amorphous SiO₂ with a surface OH density of 4.1 nm⁻², band of the Si-O stretch of OH bonded to Si (mixed with the motion of the slab's own bonds; the lower in wavenumber of 2 such; 2 modes per cell) at the reacting site before the step O-H* + O-HfBr3* → (O)2HfBr2* + HBr (earlier: HfBr4 binds at O-H and loses Br as HBr), 1.5 nm² surface cell by r²SCAN+rVV10 (remark: one small patch, and a learned potential made the glass) => mean length of the stretching bonds 1.610 Å, Cartesian force constant between the bond's two atoms (along the bond) 29.6 eV/Å²